Task: estimate the PBE+D3(BJ) result for a neutral Ga vacancy (site 3 of 4) in Ga4TeSeS2 [P3m1] (32-atom cell) (remark: doubtful: the moment doesn't fit the electron count, so bands are partly filled on this k-mesh).
Answer: net spin magnetic moment per cell 0.588 μB and maximum site-projected spin moment 0.036 μB

Q: What does GGA-PBE give for N(O) in PbSb2O6-type CaO6Sb2 (2.08% N)?
A: The net spin magnetic moment per cell is 1 μB and the maximum site-projected spin moment is 0.673 μB.

Task: estimate the GGA-PBE result for neutral Ag(Ga) in chalcopyrite AgGaS2 (32-atom cell) (remark: doubtful).
Answer: net spin magnetic moment per cell 0.381 μB and maximum site-projected spin moment 0.027 μB

Q: What does GGA-PBE give for Cr substituting for Mn in rutile MnF2 [P42/mnm] (1 in 8)?
A: The net spin magnetic moment per cell is 1 μB and the maximum site-projected spin moment is 4.546 μB.

Task: estimate the GGA-PBE result for Sb substituting for Ge in Si2GeO6 [C2] (1 in 4).
Answer: net spin magnetic moment per cell 1 μB and maximum site-projected spin moment 0.239 μB

Q: What does GGA-PBE give for neutral Co(Al) in AlCo2O4 [Imma] (28-atom cell)?
A: The net spin magnetic moment per cell is 0.003 μB and the maximum site-projected spin moment is 2.424 μB.

Q: What does vdW-DF-cx give for As(Se) (site 6 of 6) in HfSe6SnZr [P3m1] (1 in 24) (remark: doubtful)?
A: The net spin magnetic moment per cell is 0.334 μB and the maximum site-projected spin moment is 0.035 μB.

Task: estimate the GGA-PBEsol result for In(Sn) in S3SnSr [Pnma] (12.5% In) (remark: doubtful).
Answer: net spin magnetic moment per cell 0.154 μB and maximum site-projected spin moment 0.029 μB

Q: What does r2SCAN meta-GGA give for neutral H(i) in NbO8TaY2 [C2] (24-atom cell)?
A: The net spin magnetic moment per cell is 1 μB and the maximum site-projected spin moment is 0.726 μB.

Q: What does optB88-vdW give for a neutral N vacancy (site 2 of 4) in Ge3N4 [P31c] (28-atom cell) (remark: doubtful)?
A: The net spin magnetic moment per cell is 0.450 μB and the maximum site-projected spin moment is 0.055 μB.

Q: What does PBE+D3(BJ) give for N(S) (site 1 of 5) in Hf2S5Se3Sn2 [P1] (1 in 10) (remark: doubtful)?
A: The net spin magnetic moment per cell is 0.239 μB and the maximum site-projected spin moment is 0.057 μB.

Task: estimate the GGA-PBEsol result for P(O) in GeO6Sr2Ti [Fm-3m] (1 in 24).
Answer: net spin magnetic moment per cell 1 μB and maximum site-projected spin moment 0.250 μB

Task: estimate the vdW-DF-C09 result for neutral V(Li) (site 2 of 2) in Li2NbO6Ta [R3] (40-atom cell).
Answer: net spin magnetic moment per cell 1 μB and maximum site-projected spin moment 0.131 μB

Q: What does GGA-PBE give for neutral F(i) in BiFeO2S [P4mm] (30-atom cell) (remark: doubtful)?
A: The net spin magnetic moment per cell is 0.255 μB and the maximum site-projected spin moment is 3.334 μB.

Q: What does GGA-PBE give for F(O) in O3-CrNaO2 (1 in 14) (remark: not the ground state)?
A: The net spin magnetic moment per cell is 22 μB and the maximum site-projected spin moment is 3.040 μB.

Task: estimate the GGA-PBEsol result for Fe(Pd) in Cd3Pd [Pm-3m] (1 in 8) (remark: doubtful).
Answer: net spin magnetic moment per cell 2.33 μB

Task: estimate the GGA-PBEsol result for P substituting for Se in zinc-blende BeSe [F-43m] (1 in 27) (remark: doubtful: the moment doesn't fit the electron count, so bands are partly filled on this k-mesh).
Answer: net spin magnetic moment per cell 0.722 μB and maximum site-projected spin moment 0.090 μB

Q: What does PBE+D3(BJ) give for Sb substituting for S (next to 3 Cr) in WCrS2Se2 [P3m1] (under -2% of biaxial strain in the (0001) plane, 1 in 8) (remark: doubtful: the moment doesn't fit the electron count, so bands are partly filled on this k-mesh)?
A: The net spin magnetic moment per cell is 0.769 μB and the maximum site-projected spin moment is 0.472 μB.

Task: estimate the WC result for In(Mg) in cubic perovskite CsF3Mg (25% In).
Answer: net spin magnetic moment per cell 0.969 μB and maximum site-projected spin moment 0.385 μB

Q: What does GGA-PBEsol give for Cd substituting for Al in delafossite CuAlO2 [R-3m] (1 in 7)?
A: The net spin magnetic moment per cell is 1 μB and the maximum site-projected spin moment is 0.112 μB.

Task: estimate the PBE+D3(BJ) result for a neutral As-on-Ge antisite (site 1 of 2) in a sheet of GeAsSe (24-atom cell) (remark: doubtful).
Answer: net spin magnetic moment per cell 1 μB

Task: estimate the GGA-PBEsol result for neutral Na(i) in Na4O8SSe [F222] (28-atom cell).
Answer: net spin magnetic moment per cell 1 μB and maximum site-projected spin moment 0.264 μB

Q: What does rSCAN give for neutral V(Si) (site 2 of 2) in GeO8Si3 [Cmmm] (24-atom cell)?
A: The net spin magnetic moment per cell is 3.969 μB and the maximum site-projected spin moment is 0.365 μB.

Task: estimate the GGA-PBE result for Au(Ni) in MnNiO6Ti2 [R3] (1 in 4).
Answer: net spin magnetic moment per cell 13 μB and maximum site-projected spin moment 3.738 μB

Q: What does GGA-PBE give for Li(Ge) in C4GeSi3 [P-43m] (1 in 4) (remark: doubtful: the moment doesn't fit the electron count, so bands are partly filled on this k-mesh)?
A: The net spin magnetic moment per cell is 1.89 μB and the maximum site-projected spin moment is 0.180 μB.

Q: What does GGA-PBE give for neutral V(Al) in a sheet of AlN (32-atom cell)?
A: The net spin magnetic moment per cell is 3 μB.

Q: What does HSE06 hybrid DFT give for Ge substituting for Al (site 2 of 4) in Al7P3As4 [C2] (1 in 14) (remark: doubtful)?
A: The net spin magnetic moment per cell is 0.485 μB and the maximum site-projected spin moment is 0.073 μB.

Task: estimate the DFT-LDA result for Si substituting for N in a sheet of BN (1 in 16).
Answer: net spin magnetic moment per cell 1 μB and maximum site-projected spin moment 0.773 μB

Task: estimate the optB88-vdW result for neutral Se(Sb) (site 3 of 3) in BiGeSb3Se7 [P3m1] (36-atom cell) (remark: doubtful: the moment doesn't fit the electron count, so bands are partly filled on this k-mesh).
Answer: net spin magnetic moment per cell 0.536 μB and maximum site-projected spin moment 0.036 μB

Task: estimate the AM05 result for neutral Ga(As) (next to 1 Ga and 3 In) in As7Ga3In4 [P1] (28-atom cell).
Answer: net spin magnetic moment per cell 0.002 μB and maximum site-projected spin moment 0.000 μB

Task: estimate the DFT-LDA result for a neutral Ti vacancy in KLaTi2O6 [P4/mmm] (40-atom cell) (remark: doubtful: the moment doesn't fit the electron count, so bands are partly filled on this k-mesh).
Answer: net spin magnetic moment per cell 2.659 μB and maximum site-projected spin moment 0.354 μB

Task: estimate the GGA-PBEsol result for Cd(Ga) in calcite-type BGaO3 [R-3c] (1 in 8).
Answer: net spin magnetic moment per cell 1 μB and maximum site-projected spin moment 0.074 μB